Simulation summary

Within HISS, a Si dangling bond (backed by three C) with P in place of the Si near the interface of nitrided SiO2 on the polar faces of 4H-SiC (4H-SiC (0001) Si-face/SiO2 after nitridation, interface 1, 0.7 Å into the 4H-SiC) (remark: one site in one model; not checked against measurements) is found to have a passivation reaction energy (negative if exothermic) exchanging atoms with black P and Si (Fermi level at mid-gap of 4H-SiC) of -0.20 eV.